Crystal & System & Method & Remark & ¹⁷O quadrupolar coupling constant C_Q [MHz] & Asymmetry parameter of the nuclear quadrupole interaction \\
\hline
amorphous InGaO_x (In/Ga = 3/1) & O atom (bonded to 2 In and 1 Ga at 1.84 to 2.18 Å), defect-free, quenched sample 3 & DFT-r2SCAN & such values missed their lab check; a learned potential made the glass & 4.59 & 0.11 \\